We ran r2SCAN on a Ga atom (neighbours O at 1.81, 1.86, 1.86 and 1.88 Å; nearest metal Ga at 3.12 Å) in InGaZnO4 (amorphous, low density, 4.75 g/cm³) (quenched, defect-free, sample ID 1) (remark: not checked against measurements; a learned potential made the glass) and found that its Ga 1s XPS binding energy shift (initial-state approximation) referenced to the mean of all Ga sites in the defect-free film is -0.03 eV.